First-principles data

r2SCAN+rVV10//rev-vdW-DF2 run on the reaction O2* → 2 O* on Ru(0001) precovered with 5.9 C2H5 per nm², 1.02 nm² cell (remark: the same calculation in rev-vdW-DF2 missed its lab check on clean surfaces' barriers; an adsorbed state may be short-lived; no saddle was found on the path; the top lies below the separated reactants or products) finished: energy of the proposed path's top above the adsorbed reactant = -0.02 eV
rev-vdW-DF2 run on I-transfer step from adsorbed BHI to the Mo(110) surface, BHI* → BH* + I* (remark: this method missed its lab check; no saddle, as the path falls straight to the products) finished: energy of the proposed path's top above the adsorbed reactant = 0.00 eV